N12 gives the Ca1 Sr1 Te4 (100) surface (space group P4/nbm) (3.4 Å thick film) an electron affinity of 3.50 eV.
HSEsol gives the O6 Sr1 Ta2 (010) surface (space group C2/m) (3.9 Å thick film) an electron affinity of 3.31 eV.
HSE12s gives the Ca1 Rb2 Se4 Sn2 (100) surface (space group C2/m) (7.7 Å thick film) an electron affinity of 2.90 eV.
rVV10 predicts that a two-dimensional (2D) nanosheet of Pt1 S6 Sn1 Zr1 (space group Cm) (N = 2 layers) has an electron affinity of 5.35 eV.
r²SCAN predicts that the (001) surface of H2InPO5 (space group P-1) (13.0 Å film) has an electron affinity of 3.58 eV.
GGA-PBEsol gives the (100) surface of Ga5NAs4 (space group Imm2) (5.8 Å film) an electron affinity of 4.67 eV.
HISS+SOC predicts that the (100) surface of Mg2HfO4 (space group C2/m) (15.8 Å film) has an electron affinity of 1.59 eV.
rVV10 gives a sheet of SnGeTe2 (space group Pmc21) (3 layers) (remark: doubtful) an electron affinity of 3.55 eV.